Simulation summary

At the HISS level, a (010) slab of scandium vanadium oxide (Sc$_{2}$V$_{2}$O$_{7}$) in C2/m, no. 12 (film thickness 4.4 Å) (remark: doubtful: the cells may differ in a second way, such as a distortion that only some of them made, so their differences needn't come from the stated change) shows a calculated bandgap of 3.43 eV.